We ran GGA-PBE on fcc Fe (space group Fm-3m) (remark: not the ground state) and found that its C12 is 147.7 GPa, its C44 is 181.3 GPa and its largest atomic spin magnetic moment is 1.043 Bohr magnetons. In experiments on it, the C12 is 122 GPa (γ (fcc), single crystal, 1428 K, adiabatic, approximate), the C44 is 77 GPa (γ (fcc), single crystal, 1428 K, adiabatic, approximate) and the ordered moment is 0.7 μB (fcc, for Fe, metastable fcc phase).